Relaxed structures from a DFT study of Cd on B's site at the B core of the 90° Shockley partial in BAs (F-43m)

They can include metastable forms and reference structures, such as a clean host or a free molecule. Learned potentials proposed many of the starting structures, and made any amorphous part.

The defect in the dipole's cell (As288B287Cd, net moment 1 μB), relaxed in r2SCAN:
576
Lattice="16.5858 -16.6472 0.0114 18.557 16.6472 -0.0169 0 0 13.5337" pbc="T T T"
As 17.319 -14.203 0.022
B 19.227 -13.487 0.02
As 13.289 -11.447 0.019
As 19.147 -11.417 0.014
B 15.241 -10.741 0.019
B 21.062 -10.69 0.009
As 9.288 -8.67 0.022
As 15.21 -8.66 0.015
As 21.039 -8.641 0.007
B 11.269 -7.969 0.006
B 17.167 -7.967 0.013
As 17.192 -5.891 0.013
As 22.991 -5.913 0.003
B 24.936 -5.259 0.019
B 7.238 -5.159 0.023
B 13.292 -5.187 0.012
B 19.154 -5.2 0.009
As 24.969 -3.208 0.03
As 6.93 -3.08 0.035
As 13.384 -3.104 0.011
As 19.24 -3.127 0.009
B 3.188 -2.422 0.028
B 15.385 -2.423 0.01
B 21.208 -2.446 0
Cd 9.271 -2.257 0.007
As 15.582 -0.347 0.021
B 17.565 0.35 0.003
B 0.973 0.357 0.031
As 17.793 2.421 0.008
As 29.995 2.376 0.018
As 12.055 2.526 0.015
As 6.433 2.563 -0.003
B 25.824 3.018 0.037
B 19.782 3.117 0.006
B 31.936 3.125 0.011
B 13.994 3.163 0.004
As 25.85 5.138 0.019
As 14.071 5.217 0.006
As 19.886 5.191 0.007
B 16.015 5.896 0.004
B 21.868 5.873 0.01
B 27.842 5.851 0.008
As 10.25 7.976 -0.008
As 16.048 7.958 0.006
As 21.899 7.957 0.009
B 12.189 8.634 0.013
B 23.865 8.647 0.015
B 17.989 8.656 0.004
As 12.182 10.673 0.031
As 17.97 10.728 0.002
As 23.846 10.742 0.011
B 14.102 11.371 -0.004
B 19.906 11.432 0.004
As 19.818 13.51 0.003
B 15.934 14.177 -0.006
B 26.908 -2.583 0.109
As 2.971 -0.329 0.06
B 6.637 0.501 0.053
B 11.595 0.525 0.272
As 27.212 -0.588 0.41
B 9.927 0.544 0.948
As 29.487 -0.557 1.546
As 9.306 2.555 1.53
B 7.356 5.975 1.643
As 14.404 -14.217 1.711
B 16.329 -13.501 1.714
As 16.236 -11.43 1.709
As 22.027 -11.374 1.697
B 12.261 -10.789 1.71
B 18.171 -10.728 1.707
As 12.247 -8.682 1.708
As 18.141 -8.658 1.704
As 23.931 -8.644 1.677
B 8.296 -7.954 1.715
B 14.223 -7.977 1.711
B 20.081 -7.957 1.701
B 25.875 -8.004 1.694
As 25.876 -5.976 1.704
As 14.25 -5.885 1.713
As 20.102 -5.894 1.7
As 8.307 -5.823 1.71
B 10.351 -5.211 1.724
B 16.23 -5.198 1.708
B 22.051 -5.216 1.696
As 16.321 -3.118 1.713
As 22.121 -3.149 1.697
B 29.7 -2.583 1.697
B 24.071 -2.49 1.714
B 12.505 -2.399 1.749
B 18.304 -2.427 1.701
As 18.489 -0.353 1.691
As 24.241 -0.406 1.682
B 20.49 0.344 1.667
B 33.224 0.345 1.685
B 14.696 0.355 1.724
As 14.898 2.431 1.701
As 20.745 2.413 1.69
As 3.622 2.466 1.707
B 28.87 2.983 1.706
B 16.861 3.122 1.7
B 22.781 3.078 1.693
B 5.49 3.228 1.695
B 11.172 3.289 1.676
As 28.829 5.121 1.698
As 16.961 5.193 1.697
As 22.858 5.169 1.698
As 11.199 5.299 1.687
B 24.86 5.837 1.72
B 13.138 5.927 1.695
B 18.923 5.889 1.697
As 13.155 7.965 1.703
As 18.96 7.964 1.697
As 24.879 7.958 1.707
B 15.086 8.651 1.697
B 20.918 8.66 1.699
As 15.069 10.707 1.697
As 20.9 10.744 1.699
B 16.988 11.415 1.694
B 22.851 11.459 1.705
As 16.909 13.484 1.688
B 18.815 14.199 1.695
As 18.607 16.291 1.698
B 27.805 -5.322 1.754
As 27.8 -3.295 1.798
As 4.177 -3.097 1.752
B 6.102 -2.355 1.768
As 12.733 -0.308 1.767
B 3.942 0.389 1.767
As 26.738 2.316 1.777
As 10.549 -3.164 1.859
As 6.002 -0.244 1.855
B 26.196 0.285 1.938
As 9.843 -0.262 3.023
B 8.338 3.286 3.249
As 32.272 -0.386 3.344
B 23.308 0.307 3.345
B 30.232 0.309 3.317
As 8.324 5.306 3.312
As 17.324 -14.203 3.405
B 19.231 -13.486 3.407
As 13.284 -11.455 3.401
As 19.147 -11.421 3.398
B 15.238 -10.748 3.4
B 21.064 -10.707 3.394
As 9.285 -8.685 3.407
As 15.211 -8.668 3.399
As 21.037 -8.656 3.391
B 11.273 -7.998 3.419
B 17.168 -7.971 3.396
B 22.97 -7.977 3.376
As 11.296 -5.907 3.417
As 17.194 -5.896 3.396
As 22.977 -5.939 3.385
B 24.918 -5.316 3.39
B 13.285 -5.183 3.417
B 19.153 -5.2 3.392
B 7.309 -5.108 3.405
As 24.934 -3.298 3.396
As 30.636 -3.212 3.408
As 13.401 -3.083 3.449
As 19.239 -3.129 3.391
As 7.295 -2.974 3.39
B 3.152 -2.431 3.423
B 15.399 -2.417 3.429
B 21.199 -2.443 3.385
B 9.461 -2.328 3.356
As 21.356 -0.368 3.371
As 2.953 -0.338 3.416
As 15.566 -0.34 3.441
B 0.982 0.359 3.392
B 11.785 0.388 3.429
B 17.572 0.353 3.408
As 17.8 2.424 3.391
As 23.716 2.366 3.414
As 29.963 2.383 3.378
As 12.023 2.472 3.367
As 6.457 2.568 3.388
B 13.973 3.136 3.387
B 19.791 3.117 3.385
B 31.924 3.113 3.379
As 25.843 5.128 3.437
As 14.06 5.202 3.387
As 19.893 5.195 3.387
B 27.839 5.837 3.4
B 16.008 5.886 3.387
B 21.878 5.88 3.388
B 10.247 5.964 3.372
As 16.043 7.95 3.387
As 10.251 7.99 3.385
As 21.913 7.972 3.388
B 12.193 8.634 3.399
B 17.984 8.651 3.388
B 23.889 8.675 3.394
As 12.188 10.666 3.42
As 17.965 10.722 3.387
As 23.884 10.787 3.389
B 14.099 11.38 3.396
B 19.898 11.426 3.389
As 19.799 13.501 3.394
B 15.931 14.178 3.379
B 26.829 -2.594 3.505
B 25.813 3.009 3.478
B 6.91 0.568 3.68
As 26.518 -0.591 3.809
B 8.56 0.548 4.388
As 24.231 -0.562 4.929
As 9.182 2.516 4.918
B 33.213 0.343 5.047
B 7.365 5.96 5.028
As 14.389 -14.223 5.09
B 16.321 -13.509 5.094
As 16.232 -11.437 5.092
As 22.032 -11.382 5.088
B 12.289 -10.769 5.1
B 18.167 -10.735 5.089
As 12.268 -8.685 5.098
As 18.138 -8.665 5.087
As 23.935 -8.648 5.063
B 8.291 -7.967 5.097
B 14.234 -7.975 5.094
B 20.076 -7.965 5.082
B 25.873 -7.988 5.085
As 25.875 -5.958 5.095
As 14.262 -5.889 5.096
As 20.095 -5.908 5.082
As 8.294 -5.844 5.095
B 27.809 -5.308 5.123
B 16.241 -5.199 5.092
B 22.038 -5.238 5.075
B 10.287 -5.141 5.083
As 22.093 -3.189 5.076
As 4.214 -3.119 5.089
As 16.349 -3.121 5.1
As 10.302 -3.013 5.092
B 24.031 -2.576 5.073
B 29.657 -2.508 5.087
B 6.157 -2.37 5.084
B 12.365 -2.356 5.129
B 18.323 -2.425 5.09
As 18.504 -0.35 5.091
As 29.476 -0.414 5.056
B 20.481 0.35 5.072
B 3.835 0.374 5.116
B 14.583 0.368 5.141
As 14.884 2.436 5.088
As 20.733 2.42 5.083
As 3.629 2.463 5.085
B 16.858 3.12 5.081
B 22.75 3.1 5.085
B 28.951 3.085 5.098
B 5.512 3.22 5.086
B 11.123 3.171 5.053
As 11.172 5.23 5.059
As 16.961 5.194 5.08
As 22.848 5.183 5.086
As 28.88 5.171 5.088
B 13.117 5.895 5.078
B 18.925 5.886 5.079
B 24.846 5.859 5.104
As 13.144 7.945 5.087
As 18.962 7.962 5.079
As 24.873 7.967 5.09
B 15.081 8.634 5.079
B 20.92 8.656 5.08
As 15.069 10.688 5.079
As 20.901 10.739 5.078
B 16.986 11.413 5.078
B 22.853 11.445 5.08
As 16.909 13.486 5.076
B 18.816 14.198 5.08
As 18.619 16.29 5.06
As 27.797 -3.276 5.159
As 5.79 -0.285 5.163
As 12.501 -0.266 5.234
As 26.985 2.348 5.166
B 27.528 0.306 5.327
As 8.671 -0.273 6.401
B 9.142 -2.336 6.679
As 21.438 -0.376 6.728
As 32.347 -0.379 6.749
B 23.488 0.308 6.701
B 30.408 0.304 6.717
As 23.755 2.376 6.746
B 8.34 3.258 6.651
As 8.318 5.285 6.71
B 10.246 5.945 6.747
As 17.322 -14.206 6.787
B 19.232 -13.493 6.784
As 13.292 -11.459 6.788
As 19.15 -11.422 6.78
B 15.242 -10.746 6.786
B 21.064 -10.695 6.771
As 9.285 -8.678 6.79
As 15.215 -8.667 6.783
As 21.041 -8.643 6.772
B 11.266 -7.976 6.776
B 17.171 -7.97 6.78
B 22.977 -7.958 6.756
As 11.284 -5.867 6.762
As 17.199 -5.895 6.78
As 22.992 -5.912 6.768
B 24.937 -5.259 6.785
B 7.258 -5.168 6.785
B 13.28 -5.183 6.78
B 19.159 -5.2 6.775
As 24.969 -3.208 6.796
As 30.634 -3.228 6.763
As 7.19 -3.076 6.779
As 13.37 -3.093 6.779
As 19.255 -3.127 6.776
B 3.208 -2.428 6.794
B 15.384 -2.418 6.777
B 21.217 -2.446 6.767
As 2.977 -0.337 6.826
As 15.582 -0.342 6.787
B 0.975 0.354 6.796
B 6.734 0.397 6.833
B 17.566 0.352 6.77
As 17.794 2.424 6.774
As 29.994 2.374 6.785
As 6.483 2.493 6.765
As 12.061 2.549 6.785
B 25.823 3.017 6.804
B 19.784 3.119 6.773
B 31.937 3.118 6.779
B 13.999 3.174 6.772
As 25.849 5.136 6.786
As 14.074 5.224 6.773
As 19.888 5.194 6.774
B 27.841 5.846 6.776
B 16.017 5.9 6.771
B 21.871 5.877 6.777
As 10.25 7.975 6.757
As 16.05 7.96 6.773
As 21.905 7.963 6.776
B 12.188 8.634 6.78
B 17.99 8.658 6.77
B 23.874 8.657 6.782
As 12.181 10.673 6.798
As 17.972 10.729 6.769
As 23.858 10.755 6.776
B 14.1 11.37 6.763
B 19.908 11.432 6.77
As 19.828 13.508 6.77
B 15.928 14.176 6.761
B 26.908 -2.583 6.875
B 11.606 0.565 7.056
As 27.212 -0.588 7.177
B 9.951 0.562 7.75
As 10.315 -3.005 8.329
As 29.487 -0.558 8.313
As 9.32 2.544 8.282
As 23.93 -8.642 8.44
B 10.292 -5.13 8.423
B 12.417 -2.357 8.447
As 24.242 -0.406 8.45
B 20.492 0.345 8.433
B 33.222 0.344 8.45
B 5.5 3.212 8.439
B 11.174 3.304 8.446
B 7.355 5.978 8.398
As 14.405 -14.22 8.478
B 16.329 -13.503 8.478
As 16.238 -11.432 8.475
As 22.031 -11.384 8.45
B 12.263 -10.796 8.473
B 18.171 -10.729 8.47
As 12.249 -8.692 8.465
As 18.143 -8.66 8.469
B 8.294 -7.96 8.483
B 14.224 -7.98 8.472
B 20.082 -7.956 8.464
B 25.875 -8.003 8.459
As 25.875 -5.975 8.471
As 14.252 -5.887 8.47
As 20.105 -5.895 8.466
As 8.295 -5.833 8.473
B 27.805 -5.322 8.521
B 16.235 -5.199 8.468
B 22.053 -5.215 8.462
As 4.235 -3.099 8.49
As 16.34 -3.118 8.462
As 22.125 -3.149 8.465
B 29.698 -2.584 8.464
B 24.073 -2.49 8.482
B 6.199 -2.361 8.51
B 18.316 -2.426 8.459
As 18.494 -0.352 8.454
As 12.736 -0.285 8.527
B 3.946 0.38 8.526
B 14.702 0.363 8.489
As 26.738 2.315 8.544
As 14.901 2.438 8.467
As 20.747 2.414 8.457
As 3.628 2.46 8.467
B 28.87 2.982 8.473
B 16.863 3.125 8.467
B 22.782 3.079 8.46
As 28.829 5.119 8.465
As 16.963 5.196 8.464
As 22.859 5.17 8.465
As 11.201 5.307 8.455
B 24.86 5.837 8.487
B 13.139 5.932 8.463
B 18.925 5.891 8.464
As 13.157 7.968 8.47
As 18.963 7.967 8.464
As 24.879 7.959 8.474
B 15.087 8.653 8.464
B 20.922 8.664 8.465
As 15.069 10.708 8.464
As 20.906 10.747 8.464
B 16.987 11.416 8.46
B 22.861 11.46 8.468
As 16.906 13.483 8.451
B 18.811 14.198 8.453
As 18.604 16.289 8.46
As 27.798 -3.295 8.566
As 6.011 -0.258 8.617
B 26.196 0.285 8.706
As 9.85 -0.232 9.785
B 9.454 -2.306 10.02
B 8.326 3.303 9.985
B 21.063 -10.705 10.148
B 11.269 -7.98 10.143
B 22.97 -7.977 10.14
As 11.288 -5.874 10.124
As 13.404 -3.074 10.14
B 15.403 -2.414 10.146
As 21.357 -0.368 10.138
As 32.272 -0.386 10.11
B 23.308 0.308 10.112
B 30.232 0.309 10.084
As 29.964 2.384 10.145
As 12.026 2.479 10.133
As 6.442 2.589 10.144
B 31.924 3.113 10.145
As 8.321 5.32 10.07
B 10.247 5.97 10.139
As 19.802 13.501 10.14
B 15.931 14.178 10.143
As 17.322 -14.203 10.167
B 19.228 -13.483 10.165
As 13.284 -11.455 10.166
As 19.146 -11.419 10.16
B 15.239 -10.747 10.164
As 9.285 -8.678 10.17
As 15.211 -8.667 10.163
As 21.037 -8.655 10.152
B 17.168 -7.971 10.16
As 17.194 -5.895 10.16
As 22.977 -5.939 10.152
B 24.918 -5.316 10.157
B 13.284 -5.173 10.158
B 19.154 -5.201 10.157
B 7.311 -5.099 10.174
As 24.934 -3.298 10.165
As 30.636 -3.212 10.175
As 19.24 -3.129 10.155
As 7.302 -2.962 10.183
B 3.157 -2.43 10.155
B 21.199 -2.443 10.152
As 2.945 -0.336 10.17
As 15.573 -0.339 10.197
B 0.977 0.359 10.152
B 11.793 0.396 10.203
B 17.577 0.353 10.172
As 17.802 2.425 10.157
As 23.716 2.366 10.182
B 25.814 3.01 10.245
B 13.975 3.139 10.156
B 19.792 3.118 10.152
As 25.844 5.131 10.204
As 14.062 5.205 10.153
As 19.894 5.196 10.154
B 27.84 5.841 10.167
B 16.01 5.888 10.154
B 21.879 5.881 10.155
As 10.251 7.994 10.152
As 16.044 7.951 10.154
As 21.914 7.974 10.155
B 12.194 8.636 10.167
B 17.985 8.652 10.154
B 23.89 8.679 10.162
As 12.188 10.667 10.187
As 17.966 10.723 10.152
As 23.886 10.792 10.157
B 14.099 11.381 10.163
B 19.899 11.426 10.151
B 26.829 -2.594 10.274
B 6.876 0.593 10.412
As 26.518 -0.591 10.577
B 8.521 0.617 11.078
As 10.514 -3.081 11.6
As 24.23 -0.563 11.696
As 9.178 2.582 11.668
As 22.022 -11.363 11.847
As 12.262 -8.663 11.848
As 23.935 -8.645 11.829
B 20.075 -7.966 11.847
As 20.093 -5.908 11.849
B 10.328 -5.157 11.807
B 22.037 -5.239 11.843
As 22.09 -3.19 11.845
As 4.167 -3.114 11.833
As 16.332 -3.12 11.849
B 24.029 -2.576 11.841
B 12.46 -2.376 11.825
B 18.312 -2.426 11.849
B 6.075 -2.349 11.838
As 29.478 -0.413 11.824
B 20.48 0.349 11.838
B 33.213 0.344 11.814
As 20.733 2.42 11.85
As 3.614 2.475 11.846
B 16.859 3.119 11.847
B 11.128 3.179 11.818
B 5.489 3.251 11.839
As 11.175 5.238 11.827
As 16.961 5.193 11.847
B 13.12 5.898 11.846
B 18.925 5.885 11.846
B 7.362 5.963 11.791
As 18.961 7.961 11.845
B 15.082 8.635 11.846
B 20.918 8.655 11.847
As 15.071 10.69 11.845
As 20.898 10.738 11.844
B 16.987 11.414 11.843
B 22.847 11.448 11.844
As 16.913 13.487 11.838
B 18.822 14.2 11.838
As 18.62 16.292 11.825
As 14.389 -14.22 11.857
B 16.32 -13.507 11.86
As 16.231 -11.434 11.858
B 12.286 -10.755 11.858
B 18.167 -10.733 11.855
As 18.136 -8.663 11.854
B 14.231 -7.967 11.853
B 25.873 -7.987 11.853
B 8.295 -7.95 11.866
As 25.875 -5.957 11.863
As 14.258 -5.882 11.85
As 8.304 -5.816 11.861
B 27.809 -5.307 11.89
B 16.237 -5.197 11.851
As 27.798 -3.275 11.927
B 29.659 -2.508 11.855
As 18.502 -0.351 11.857
As 5.751 -0.254 11.91
B 3.808 0.388 11.872
B 14.593 0.364 11.903
As 26.986 2.349 11.933
As 14.887 2.433 11.853
B 22.751 3.101 11.851
B 28.952 3.088 11.865
As 22.848 5.184 11.853
As 28.88 5.176 11.853
B 24.848 5.863 11.87
As 13.146 7.947 11.854
As 24.875 7.973 11.858
As 12.524 -0.283 11.984
B 27.529 0.307 12.094
As 8.517 0.042 13.077
B 8.322 3.27 13.423
B 22.977 -7.96 13.526
As 11.299 -5.865 13.528
As 30.638 -3.227 13.53
As 21.435 -0.376 13.495
As 32.35 -0.378 13.516
B 23.486 0.308 13.468
B 30.41 0.305 13.485
As 23.755 2.376 13.513
As 8.313 5.297 13.482
B 10.246 5.945 13.516
